1. MoFeB2 (Amm2): r2SCAN meta-GGA imaginary part of the interband dielectric function at 3 eV 15, imaginary part of the interband dielectric function at 5 eV 13
2. Y6Si2Te3Se (C2/m): r²SCAN+rVV10 bare intraband plasma frequency ħω_p 3.46 eV, lowest principal unscreened plasma frequency 2.88 eV, energy of the lowest-lying plasmon 1.06 eV, width of the transparency window above the plasmon 0.00 eV, solar absorptance of an opaque sample 63 %, visible transmittance T_vis at a film thickness of 10 nm 46 %
3. CaNi2Ga (R-3m): r2SCAN meta-GGA reflectivity at 450 nm 51 %, reflectivity at 550 nm 46 %, reflectivity at 633 nm 50 %, reflectivity at 650 nm 50 %
4. ZrNi4Al8 (I4/mmm): r2SCAN meta-GGA zirconium 4d occupation number per atom 3.3, occupied Zr 4d band centre relative to E_F -2.35 eV, nickel 3d occupation number per atom 8.9, occupied Ni 3d band centre relative to E_F -2.46 eV, aluminum 3p occupation number per atom 2.3, occupied Al 3p band centre relative to E_F -4.25 eV